Within HSE, CsFePO4·6H2O (P1, No. 1) is found to have a size of the largest magnetic moment inside any iron atomic sphere of 3.52 μ_B.

Cs2K2OsO4 (C2/m) was studied in HSE, where its size of the largest magnetic moment inside any osmium atomic sphere equals 0.85 μ_B and its size of the largest magnetic moment inside any oxygen atomic sphere equals 0.13 μ_B.

LiNiAsO4 (Imma) was studied in HSE, where its size of the largest magnetic moment inside any nickel atomic sphere equals 1.72 μ_B.

Within HSE, LiAg2PdBr6 (P1) is found to have a size of the largest magnetic moment inside any palladium atomic sphere of 0.52 μ_B and a size of the largest magnetic moment inside any bromine atomic sphere of 0.14 μ_B.